Simulation summary

α-cristobalite SiO₂(101) with a single-silanol density of 4.9 nm⁻², band of the bend of OH bonded to Si (mixed with the Si-O stretch of O bonded to Hf and Si; one mode per cell) at the reacting site after the step O-Hf(OMe)3* → O-HfH(OMe)2* + H2C=O (earlier: Hf(OMe)4 monomer binds at O-H and loses OMe as MeOH), 1.6 nm² cell
functional: rev-vdW-DF2
remark: such values missed their lab check in r2SCAN+rVV10; the product may have lower forms
harmonic wavenumber: 1006 cm-1

the reaction Mo(NH3)P(PF3)2* → Mo(NH3)P(PF3)* + PF3* on Mo/N-terminated β-Mo2N(001)
functional: harmonic transition-state theory on optB88-vdW//rev-vdW-DF2
remark: the same calculation in rev-vdW-DF2 missed its lab check on barriers; only an estimate, as no saddle converged
log10 of the forward rate constant in s⁻¹ (200 °C): 1.6
log10 of the forward rate constant in s⁻¹ (300 °C): 3.7
log10 of the forward rate constant in s⁻¹ (400 °C): 5.1
log10 of the backward rate constant in s⁻¹ (300 °C, per site at unit coverages): 5.0

amorphous phase of In-Ga-Zn-O with 1:1:2 cation stoichiometry, In atom (bonded to 5 O; 3.66 Å from the defect) at an O vacancy (charge +2; the missing O was bonded to 4 Zn; nearest metals Zn at 1.9 Å, Zn at 2.2 Å, Zn at 2.4 Å, Zn at 2.7 Å and Zn at 2.9 Å)
functional: HSE06 on r²SCAN geometries
remark: such values missed their lab check, which had only other elements; a learned potential made the glass
quadrupole coupling C_Q of ¹¹⁵In: 221 MHz

the aqueous cleavage of the Si-O bond of Si(OSiH3)3-OH (a cluster model of SiO2) by HF with H3PO4, 3 further explicit waters, etchant at 1 mol/L, its parts already together, associative path
functional: ωB97M-V/C-PCM//B3LYP-D4
remark: this method missed its lab check
Gibbs energy of the first intermediate relative to the separated reactants (adduct, 25 °C): 43.3 kJ/mol

first transition state in the aqueous cleavage of the Si-C bond of Si(OH)3-CH2Si(OH)3 (a cluster model of SiC or SiCO) by water, 3 further explicit waters, in pure water, associative path; at this point: Si-O forms and 2 H transfers
functional: ωB97M-V/SMD//B3LYP-D4
Si-C Wiberg bond order (bond to the leaving group): 0.71
intrinsic atomic orbital charge on the central Si: 1.78 e
intrinsic atomic orbital charge on the leaving C: -1.18 e
Si-O Wiberg bond order (forming bond): 0.51

a-La₂Si₂O₇, reaction Si-O + H2S → Si-SH + H-O of one molecule with one Si-O bond, at one 1.66 Å bond picked as typical, with the attacked Si bonded to 4 O, and the leaving O to 2 Si at an angle of 118° to the bond
functional: r²SCAN+rVV10
remark: not checked against measurements; a learned potential made the glass; other bonds change too; the search is unsure in glasses with a metal
energy of the molecule beside the bond before it reacts (relative to the free gas and the empty glass): 1.41 eV

interstitial O near the a-SiO₂/a-InGaZnO₄ interface, 1.2 Å into the amorphous InGaZnO4 from interface 1, bonded to 1 In + 1 O at charge +2, bonded to 2 Ga + 1 In at charge -2
functional: HSE
remark: one site in one model
net spin moment (charge state +1): 1 μB
length of the O atom's shortest bond, to O (charge state +1): 1.292 Å
intrinsic atomic orbital (IAO) charge of the O atom (charge state +1): -0.22 e
largest Hirshfeld spin of one atom, on O (charge state +1): 0.55 μB

elementary step CH₃CH₂OH* + O* ⟶ CH₃CH₂O* + OH* on O-precovered Ru(0001) at 9.8 O per nm², 1.02 nm² cell
functional: r²SCAN+rVV10//rev-vdW-DF2
remark: not checked against measurements
reaction energy (each species adsorbed separately): 0.13 eV

zinc-blende ZnSe, Re incorporated on the Zn sublattice
functional: HSE
highest stable charge: 2 e
lowest stable charge: 0.00 e

a free-standing (101) film of 8 cation layers cut from polar orthorhombic (Pca21) ZrO2, polar axis c, with 3 × (O replaced by NH) on each face per 37 Å² cell
functional: PBEsol on r²SCAN+rVV10 geometries
remark: not checked against measurements
energy of the crystal that it was cut from relative to the bulk monoclinic (P21/c) phase: 52.3 meV per cation

amorphous indium-gallium oxide (1:1 In:Ga), Ga atom (bonded to 4 O at 1.81 to 1.88 Å) (the higher in coupling of 2 such), defect-free, quenched sample 7
functional: HSE06 on r²SCAN geometries
remark: such values missed their lab check; a learned potential made the glass
quadrupole coupling C_Q of ⁷¹Ga: 19.7 MHz

a-SnO₂, reaction Sn-O + HBr → Sn-Br + H-O of one molecule with one Sn-O bond, at one 1.93 Å bond picked for a low transition state, with the attacked Sn bonded to 5 O, and the leaving O to 2 Sn at an angle of 128° to the bond
functional: r²SCAN+rVV10
remark: a learned potential made the glass; the molecule falls apart with no barrier; the attacked bond doesn't fully break
zero-point correction to the reaction energy (from the free gas and the empty glass): 0.19 eV